With optB88-vdW//rev-vdW-DF2, we obtain for adsorbed ZrCl3 on the Al-terminated ZrAl3(110) slab in the D0₂₃ structure (remark: the same calculation in rev-vdW-DF2 missed its lab check on binding energies) a free energy of adsorption with harmonic vibrational contributions at 200 °C and 10 Pa of -1.52 eV, a free energy of adsorption with harmonic vibrational contributions at 300 °C and 10 Pa of -1.25 eV and a free energy of adsorption with harmonic vibrational contributions at 400 °C and 10 Pa of -0.97 eV.